Simulation summary

Formula	Symmetry	Theory	Result
hexagonal Sc3In	P63/mmc	PBEsol	plasma energy (carriers by spin, majority) 2.0 eV; states at Fermi level (carriers by spin, majority) 0.88 per eV per atom; electron phonon coupling lambda (carriers by spin, majority) 0.57; transport electron phonon coupling (carriers by spin, majority) 0.58; plasma energy (carriers by spin, minority) 1.8 eV; states at Fermi level (carriers by spin, minority) 0.34 per eV per atom
itsiite (Ba₂CaSi₄B₂O₁₄)	-	r²SCAN	energy above hull 0.0 meV/atom; cohesive energy 6.47 eV/atom; density 3.62 g/cm³